Computed values

## cubic NaTl$_{2}$AsF$_{6}$ (Fm$\bar{3}$m, No. 225)
r²SCAN results
shortest As–F bond length: 2.06 Å
shortest Na–F bond length: 2.26 Å
shortest Tl–F bond length: 3.05 Å

## cubic InHfF$_{6}$ (Fm$\bar{3}$m, No. 225)
r²SCAN results
V/N: 20.0 A^3/atom

## Pt4GeSi3 (Pm)
r²SCAN results
V/N: 15.4 A^3/atom

## orthorhombic NiIrSn$_{2}$ (Pnnm, No. 58)
r²SCAN results
tin 5p occupation number per atom: 2.6
E$_{F}$-referenced center of mass of the occupied Sn 5p partial DOS: -3.48 eV